Simulation summary

| Compound | Symmetry | Theory | DOS near E<sub>F</sub> (about ±0.4 eV) [states/eV per atom] |
|---|---|---|---|
| ZrTi2H3 | Ama2 | LDA | 0.663 |